am-InGaZnO$_4$, O atom (bonded to 1 In and 2 Ga; to 2 In and 2 Ga without the defect; 3.62 Å from the defect) at interstitial H (charge +1; as a hydroxyl; nearest metals Zn at 2.2 Å, Zn at 2.4 Å, Zn at 2.7 Å, In at 2.7 Å and In at 2.9 Å); HSE06 on r²SCAN geometries (remark: such values missed their lab check; a learned potential made the glass); ¹⁷O quadrupolar coupling constant C_Q: -3.36 MHz
trimethylsilylated α-cristobalite SiO$_2$(101) (2.4 OSiMe3/nm², 2.4 OH/nm²), In atom (bonded to 3 C, and to O of the surface) of intact adsorbed InMe3, θ = 0.61 nm⁻²; r²SCAN on r²SCAN+rVV10 geometries (remark: one of several forms of this termination); In Bader charge (ground state): 1.25 e; Bader charge on core-ionised In, counting the hole's positive charge: 1.62 e; Bader electron gain ΔN of the adsorbate in response to core ionization (overestimates the transferred charge): 0.13
a free-standing (101) film of 8 cation layers cut from polar orthorhombic (Pca21) HfO2, polar axis c, with 3 H2O taken up on each face and 1 × (H⁺ taken off on the positive face and H⁺ added on the negative face) per 36 Å² cell; one-shot HSE06 on r²SCAN+rVV10 orbitals and geometries (remark: not checked against measurements; some molecules are loosely bound and turn easily; sensitive to the arrangement of H); ionisation energy change ΔIE from the bare film (bulk band-edge reference, two-face average): -0.41 eV
diamond cubic Si (space group Fd-3m), interstitial Pt, charge 0, atom: Si with 4 Si at 2.31 to 2.52 Å and 1 Pt at 2.40 Å, 2.4 Å from the defect; PBEsol ΔSCF on r²SCAN geometries (remark: such values missed their lab check; one k-point can split like atoms by about 0.3 eV; the frozen core may make Si's shifts 10 to 20% too large); change in silicon 2p binding energy from its perfect-crystal value: 0.09 eV
Ru(0001) surface with a 1/4 ML p(2×2) oxygen adlayer in hcp hollow sites, N atom (in C6H18N3Sn; bonded to 2 C and Sn, and to Ru of the surface) of reacted Sn(NMe2)4 (split into C6H18N3Sn (on Ru) and C2H6N (on Ru)), θ = 0.99 nm⁻²; r²SCAN ΔSCF on r²SCAN+rVV10 geometries (remark: not checked against measurements; other products may be lower); ΔBE(N 1s) relative to N bound to 2 C and Sn in TDMASn vapor after adding the pre-adsorption work function φ: -0.16 eV; N 1s core-level shift excluding final-state screening (vs. N coordinated to 2 C and one Sn in Sn(NMe2)4 gas, adsorbate-free substrate work function added): 2.30 eV; final-state (screening) part of the N 1s shift (relative to N bonded to 2 C and Sn in gaseous Sn(NMe2)4, after adding the adsorbate-free surface's work function): -2.46 eV